According to DFT (r2SCAN), HfW31 (space group Fm-3m) has an E<sub>form</sub> of -0.01 eV atom⁻¹.
At the DFT (PBEsol) level, Th<sub>31</sub>Ba (space group Pm-3m) shows an E<sub>form</sub> of 0.04 eV atom⁻¹.
According to DFT (r2SCAN), PdSbSe (space group P2<sub>1</sub>3) has an E<sub>form</sub> of -0.44 eV atom⁻¹.
At the hybrid DFT (HSE06) level, Sr3CaN2I2 (space group Cm) shows an E<sub>form</sub> of -1.15 eV atom⁻¹.